We ran WC on Mn2NiPt (space group I4/mmm) (remark: not the ground state) and found that its density of electronic states g(E) within roughly 0.4 eV on either side of the Fermi level is 0.637 states/eV per atom, its electron spin polarization in an energy window around EF is -16.19 % and its maximum spin magnetic moment on a single atom is 3.645 μ_B.
We ran MACE-MPA-0 (machine-learned potential) on Ba2BiCl2O4Sb (space group Amm2) and found that its G_Hill is 16.59 GPa, its polycrystalline Young's modulus (Hill) is 43.06 GPa, its highest Γ-point phonon frequency of the simulation cell is 555.9 cm^-1, its mixing enthalpy with respect to Cmcm BaSbO2Cl and Cmcm BaBiO2Cl is 2.004 meV/atom, its isotropic Poisson ratio (VRH) is 0.298 and its vL (polycrystal) is 3.264 km s⁻¹.
We ran DFT (PBE) on a marcasite-type FeSe2(010) slab (film thickness 5.8 Å) (remark: doubtful) and found that its WF is 5.05 eV.
We ran DFT (PBE) on MgHgS2 (space group R3m) and found that its atomic volume is 24.9 Å³/atom.